Simulation summary

Formula; Symmetry; Case; Theory; Remark; Formation energy [eV per atom]; observed
CoCu; P-6m2; -; DFT (PBEsol); -; 0.2; -
BaTi2Cr2O9; Pmmn; -; PBE+U; -; -2.8; -
Co2AgCu2; R-3m; -; DFT (PBE); -; 0.2; -
Mg3PdCo8; P-4m2; -; SevenNet-l3i5 (machine-learned potential); -; 0.0; -
Pd5NiTe6; P-3m1; -; DFT-LDA; -; -0.4; -
CsMnCl3; R-3m; -; WC; "not the ground state; doubtful: it includes the strain energy of another functional's geometry"; -1.5; formation enthalpy = -228.8 kcal/mol (CsMnCl3-I, rhombohedral, 298 K, solution calorimetry)
Zn5Se2Te3; R3m; -; PET-OMAD-S (machine-learned potential); -; -0.5; -
MgCu5S6; Cm; -; DFT (PBE); -; -0.3; -
KFeP3O9; R3; -; PBE+U; -; -2.6; -
CaF2; P4/mmm; -; DFT (PBEsol); -; -3.7; CaF2 (Fm-3m): formation enthalpy = -1215 kJ/mol, or -4.198 eV/atom (298.15 K)
PbTiO2S; P4mm; -; DFT (PBEsol); -; -1.9; -
SnZrO3; Pm-3m; started as Pmmm; DFT (PBEsol); -; -2.4; -
Ca2TiMnBi4; P-4m2; -; PET-OMat-S (machine-learned potential); -; -0.3; -
LaSc2N3; P-3m1; -; DFT (PBE); -; -1.6; -
CdMgSeTe; P4/mmm; -; r2SCAN meta-GGA; doubtful: it includes the strain energy of another functional's geometry; -0.8; -
half-Heusler ZrCoSb; -; -; SevenNet-0 (machine-learned potential); -; -0.7; -
NbWS2Se2; P-6m2; -; r2SCAN meta-GGA; doubtful: it includes the strain energy of another functional's geometry; -0.9; -
Ag5FBr4; I4/mmm; -; PET-MAD-S 1.6 (machine-learned potential); -; -0.6; -
Ga4PbSi; R3m; -; vdW-DF-cx; -; 0.1; -
LiZn; R-3m; -; DFT (PBE); -; -0.1; -
VMnFe4; P-6m2; -; DFT (PBE); doubtful; 0.0; -
LaY2N3; P-3m1; -; MACE-MPA-0 (machine-learned potential); -; -1.6; -
Zr2AuCuSi4; P-4m2; -; DFT (PBE); doubtful: it includes the strain energy of another functional's geometry; -0.5; -
Pb5Ge3Si2; Cm; -; r2SCAN meta-GGA; doubtful: it includes the strain energy of another functional's geometry; 0.3; -
MgCdSn2O4; Pm; -; DFT (PBEsol); -; -1.5; -
La5Fe2Al3; Cmcm; -; DFT (PBE); -; -0.2; -
ZnSc2Se2Te2; C2; -; SevenNet-l3i5 (machine-learned potential); -; -1.0; -
Ni6MnS8; Fm-3m; -; DFT (PBE); -; -0.3; -
W2Mo2Se7Te; Cm; -; r²SCAN+rVV10; -; -0.6; -
LiCd2; P6/mmm; -; PET-OMat-S (machine-learned potential); -; -0.2; -
LaYO3; P3m1; -; SCAN; doubtful: it includes the strain energy of another functional's geometry; -3.8; -
Li3BiO4; Pmn21; -; DFT (PBE); -; -1.6; -